First-principles data

r2SCAN run on monoclinic KBaTi4Si8O24 (C2/m, no. 12) finished: density = 3.51 g/cm³, energy above competing phases = 67 meV/atom, cohesive energy = 6.37 eV/atom, states at Fermi level = 0.18 per eV per atom
r2SCAN+rVV10 run on Cs12HfSiTe2F16 (Cmmm) finished: density = 4.72 g/cm³, energy above competing phases = 18 meV/atom, cohesive energy = 4.25 eV/atom
r2SCAN+rVV10 run on orthorhombic GeTa2Te4 (Pnnm, no. 58) finished: density = 8.67 g/cm³, energy above competing phases = 231 meV/atom, cohesive energy = 4.59 eV/atom
r2SCAN+rVV10 run on orthorhombic KNaCdTe2 (Cmc2_1, no. 36) finished: density = 4.38 g/cm³, energy above competing phases = -32 meV/atom, cohesive energy = 2.67 eV/atom
r2SCAN run on orthorhombic AgTaS3 (Cmcm, no. 63) finished: density = 6.86 g/cm³, energy above competing phases = 11 meV/atom, cohesive energy = 4.74 eV/atom; vs measured: AgTaS3 (phase not stated): density = 6.82 g/cm³ (orthorhombic, layered)
r2SCAN run on tetragonal Ba6Sr21O26 (I4mm, no. 107) finished: density = 5.18 g/cm³, energy above competing phases = 45 meV/atom, cohesive energy = 5.17 eV/atom
r2SCAN run on LiFe7Co16Sn7P (R3m) finished: density = 8.85 g/cm³, energy above competing phases = 115 meV/atom, cohesive energy = 4.30 eV/atom, states at Fermi level = 0.16 per eV per atom
r2SCAN run on pyrochlore Gd2Mo2O7 finished: density = 7.41 g/cm³, energy above competing phases = 44 meV/atom, cohesive energy = 6.41 eV/atom
r2SCAN run on cubic Ba3SrGa2Sb2O12 (Pn-3m, no. 224) finished: density = 6.94 g/cm³, energy above competing phases = 17 meV/atom, cohesive energy = 5.07 eV/atom
PBEsol run on monoclinic strontium yttrium niobate (Sr2YNbO6) (P2_1/c, no. 14) finished: density = 5.43 g/cm³, energy above competing phases = -27 meV/atom
r2SCAN run on hexagonal Sr3GaN3 (P6_3/m, no. 176) finished: density = 4.63 g/cm³, energy above competing phases = -30 meV/atom, cohesive energy = 4.02 eV/atom; vs measured: density = 4.616 g/cm³ (hexagonal, 235 K, X-ray density)
r2SCAN run on tetragonal TaNb2O6 (P-42_1m, no. 113) finished: density = 7.22 g/cm³, energy above competing phases = 25 meV/atom, cohesive energy = 7.03 eV/atom, states at Fermi level = 0.21 per eV per atom
r2SCAN+rVV10 run on TlF3·H2O (C2/m) finished: density = 6.18 g/cm³, energy above competing phases = 16 meV/atom, cohesive energy = 3.42 eV/atom
r2SCAN run on monoclinic Hf6C5O (C2/m, no. 12) finished: density = 12.81 g/cm³, energy above competing phases = -4 meV/atom, cohesive energy = 8.01 eV/atom, states at Fermi level = 0.18 per eV per atom
r2SCAN run on tetragonal Rb2Ba3Mo3Re2O20 (I4_1/a, no. 88) finished: density = 4.99 g/cm³, energy above competing phases = 20 meV/atom, cohesive energy = 5.67 eV/atom
r2SCAN+rVV10 run on KTlLa2Se4 (R-3m) finished: density = 5.47 g/cm³, energy above competing phases = 0 meV/atom, cohesive energy = 4.69 eV/atom
r2SCAN run on TaV2ZnC2 (P63/mmc) finished: density = 8.71 g/cm³, energy above competing phases = 52 meV/atom, cohesive energy = 6.17 eV/atom, states at Fermi level = 0.36 per eV per atom
r2SCAN+rVV10 run on NaPt2Al (Cmcm) finished: density = 11.05 g/cm³, energy above competing phases = 187 meV/atom, cohesive energy = 4.82 eV/atom, states at Fermi level = 0.29 per eV per atom
r2SCAN run on trigonal VSiN3 (P-3m1, no. 164) finished: density = 3.70 g/cm³, energy above competing phases = 226 meV/atom, cohesive energy = 5.65 eV/atom
r2SCAN+U+rVV10 run on NiMoO4 (Cmcm) finished: density = 4.87 g/cm³, energy above competing phases = 35 meV/atom
r2SCANh run on rhombohedral Cu6MnHfSb6F42 (R-3, no. 148) finished: density = 4.32 g/cm³, energy above competing phases = 89 meV/atom
r2SCAN+rVV10 run on tetragonal CaSnSe2 (I4_1/amd, no. 141) finished: density = 4.95 g/cm³, cohesive energy = 4.14 eV/atom
r2SCAN+rVV10 run on trigonal Na2Ni3Ge4 (P-3m1, no. 164) finished: density = 5.18 g/cm³, cohesive energy = 3.79 eV/atom, states at Fermi level = 0.472 per eV per atom
r2SCAN run on L12 AgAu3 finished: density = 16.64 g/cm³, energy above competing phases = -6 meV/atom, cohesive energy = 3.34 eV/atom, states at Fermi level = 0.27 per eV per atom
r2SCAN run on monoclinic Dy3Pt7Ge4 (C2/m, no. 12) finished: density = 14.38 g/cm³, energy above competing phases = 7 meV/atom, states at Fermi level = 0.39 per eV per atom
r2SCAN run on orthorhombic Sr4SnSe2S3 (Imm2, no. 44) finished: density = 4.20 g/cm³, energy above competing phases = 40 meV/atom, cohesive energy = 4.44 eV/atom
r2SCAN run on Zr3C2Te (R-3m) finished: density = 7.17 g/cm³, energy above competing phases = 26 meV/atom, cohesive energy = 6.77 eV/atom, states at Fermi level = 0.22 per eV per atom
r2SCAN+D4 run on AgRhP2O7 (P21/c) finished: density = 4.99 g/cm³, energy above competing phases = -28 meV/atom
r2SCAN run on monoclinic Y2AlVO6 (P2_1/c, no. 14) finished: density = 5.45 g/cm³, energy above competing phases = 10 meV/atom, cohesive energy = 6.81 eV/atom
r2SCAN run on rhombohedral Ba13W10O39 (R-3m, no. 166) finished: density = 8.05 g/cm³, energy above competing phases = 58 meV/atom, cohesive energy = 6.30 eV/atom, states at Fermi level = 0.16 per eV per atom
r2SCAN run on hexagonal GaAl3 (P6_3/mmc, no. 194) finished: density = 3.83 g/cm³, energy above competing phases = 92 meV/atom, cohesive energy = 3.31 eV/atom, states at Fermi level = 0.40 per eV per atom
r2SCAN run on trigonal TaPt9Ga2 (P-3m1, no. 164) finished: density = 18.93 g/cm³, energy above competing phases = 10 meV/atom, cohesive energy = 5.98 eV/atom, states at Fermi level = 0.37 per eV per atom